Calculated properties

r2SCAN meta-GGA gives Hf3Sn (Pm-3m) a rigidity modulus of 58 GPa and a Young's modulus of 149 GPa. r2SCAN meta-GGA predicts that vacancy-ordered double perovskite cesium hexabromohafnate (Fm-3m, #225) has an electronic contribution to the dielectric constant from r2SCAN of 3.30. r²SCANh gives CaC2-type barium acetylide an E_f of -0.1 eV atom⁻¹. Experiment gives it a formation enthalpy of -74.9 kJ/mol (298.15 K). r²SCAN+U+rVV10 predicts that CrCl2 (chromous chloride) (I4/mcm, #140) has a net magnetization of 0.0 μ_B/atom. r²SCAN+rVV10 gives InKBr2 (Cmcm, #63) a net magnetization of 0.0 μ_B/atom. r²SCAN+U gives MnNi3CuO5 (Cm, #8) a net magnetization of 0.0 μ_B/atom. r2SCAN meta-GGA predicts that TaZrC2 (R-3m, #166) has a calculated E_gap of 0.0 eV. DFT (PBE) gives MoTa3B2 (Fmm2, #42) a calculated density of 13.69 g/cm3, an energy above the convex hull of competing phases of 106 meV per atom, a crystal binding energy relative to isolated atoms of 7.69 eV atom⁻¹ and an electronic density of states at the Fermi level N(EF) of 0.54 per eV per atom.